Calculated properties

According to r2SCAN, Sc2HfRh9 [P4/mmm, tetragonal] has a wavelength of the dip in reflectivity of 470 nm and a R_min at the reflectivity dip of 46 %.

According to r2SCAN+rVV10, TiNbS4 [C2/m, monoclinic] has a wavelength of the dip in reflectivity of 410 nm and a R_min at the reflectivity dip of 21 %.

According to r2SCAN, TiV4Fe5 [P4/mmm, tetragonal] has a wavelength of the dip in reflectivity of 560 nm and a R_min at the reflectivity dip of 47 %.

At the r2SCAN+rVV10 level, Ba2Pd2Al [R-3m] shows a wavelength of the dip in reflectivity of 520 nm and a R_min at the reflectivity dip of 39 %.

At the r2SCAN level, Sc3Ru2Cu [P4/mmm, tetragonal] shows a wavelength of the dip in reflectivity of 610 nm and a R_min at the reflectivity dip of 44 %.

At the r2SCAN level, CaTiPt2Al [I-4m2, tetragonal] shows a wavelength of the dip in reflectivity of 720 nm and a R_min at the reflectivity dip of 44 %.

At the r2SCAN level, Sc2Zn3In3 [Pm] shows a wavelength of the dip in reflectivity of 420 nm and a R_min at the reflectivity dip of 51 %.

According to r2SCAN, YbMgCd2 [Fm-3m] has a wavelength of the dip in reflectivity of 480 nm and a R_min at the reflectivity dip of 55 %.